HSE06+D3 predicts that monoclinic HfS3 (hafnium trisulfide) (space group P2_1/m, no. 11) (+4.5% uniaxial strain along [010]) has a calculated band gap of 2.16 eV. As measured, unstrained HfS3 (ZrSe3 type, P21/m) has an optical gap of 2.8 eV (optical absorption). HSE12s gives moganite (SiO2) (space group C2/c) (+1.5% biaxial strain in the (100) plane) (remark: doubtful) a calculated band gap of 7.91 eV. Experimentally, unstrained SiO2 (phase not stated) has a band gap of 9.0 eV (300 K). HSE06 predicts that KHClI (space group Pm) has a calculated band gap of 5.08 eV. PBE0 gives Zn4InGaO7 (space group P63/mmc) (-3.6% biaxial strain in the (11-20) plane, other dimensions held) a calculated band gap of 3.72 eV. In experiments on Zn4InGaO7 (amorphous), the optical gap is 2.85 eV (298 K, nominal target composition, film Zn content differs, Tauc plot). PBEsol predicts that orthorhombic AuCrO2 (gold chromium oxide) (space group Cmcm, no. 63) has a calculated band gap of 0.71 eV. CAM-B3LYP gives rhombohedral InGaAl3N5 (indium gallium aluminum nitride) (space group R3m, no. 160) (+3% biaxial strain in the (0001) plane) (remark: doubtful: the k-mesh, or the interpolation on it, may be too coarse) a calculated band gap of 6.26 eV. HSE06+D3(BJ) gives cinnabar (mercury sulfide) (space group P3_221, no. 154) (+1.6% biaxial strain in the (11-20) plane) a calculated band gap of 2.19 eV. In experiments on unstrained HgS (cinnabar (alpha), P3121), the band gap is 2.1 eV (direct). GLLB-SC predicts that monoclinic Mo3WO12 (molybdenum tungsten oxide) (space group Cm, no. 8) (at 2 GPa) has a calculated band gap of 2.68 eV. TASK gives NaLi2As (space group R3m) a calculated band gap of 1.81 eV. SCAN gives cubic LaAgAlIn intermetallic (space group F-43m, no. 216) a calculated band gap of 0.00 eV. HSE06 gives tetragonal InGaAl2N4 (indium gallium aluminum nitride) (space group I-4, no. 82) (+3% biaxial strain in the (001) plane, other dimensions held) a calculated band gap of 2.88 eV. HISS+SOC predicts that TaNbN (space group P4/nmm) has a calculated band gap of 0.00 eV. HSEsol+SOC predicts that IrO2 (space group P42/mnm) (+3% uniaxial strain along [001], other dimensions held) has a calculated band gap of 0.00 eV. As measured, unstrained IrO2 (rutile, P42/mnm) has a band gap of 0 eV (metallic, no gap). LDA (VWN) predicts that half-Heusler NiSbY has a calculated band gap of 0.30 eV. GLLB-SC predicts that dolomite C2CaMgO6 (+0.5% uniaxial strain along [0001]) has a calculated band gap of 8.72 eV. HSE03 predicts that rhombohedral AlAsInP (space group R3m, no. 160) has a calculated band gap of 1.87 eV.